Computed values

| Crystal | Symmetry | System | Theory | Remark | Maximum zone-center phonon frequency (no LO-TO splitting) [cm⁻¹] |
|---|---|---|---|---|---|
| CsKAuAs | Ama2 | - | hybrid DFT (HSE06) | without LO-TO splitting | 205 |
| CdNbPt2 intermetallic | P4/mmm | - | hybrid DFT (HSE06) | without LO-TO splitting | 232 |
| ordered Ga0.8Al0.2P | I-4 | - | GFN1-xTB (tight binding) | without LO-TO splitting | 379 |
| GaAsTe2 | R-3m | - | PET-OMat-S (machine-learned potential) | without LO-TO splitting | 145 |
| TiVNi6 | Cmmm | - | DFT (PBEsol) | without LO-TO splitting | 296 |
| Sc2ZrZnN (scandium zirconium zinc nitride) | P4/mmm | - | PET-OMat-S (machine-learned potential) | without LO-TO splitting | 541 |
| CoPt2 | Immm | on the lattice of RhPt2 | DFT (PBEsol) | without LO-TO splitting | 164 |
| Hg2Zn4S3Se3 | P3m1 | +2% axial strain in the [0001] direction | DFT (PBEsol) | without LO-TO splitting | 320 |